According to GGA-PBEsol, KSe (Cmce) has a static dielectric constant of 7.6. According to GGA-PBEsol, CuPbAsO4 (P-1) (-1.5% biaxial strain in the (001) plane) has a static dielectric constant of 13.2. According to GGA-PBEsol, Cd3Zn3S2Se4 (Cm) (remark: doubtful) has a static dielectric constant of 10.2. According to GGA-PBEsol, Zn₃Mg₂O₅ (R3m) (remark: doubtful) has a static dielectric constant of 8.2.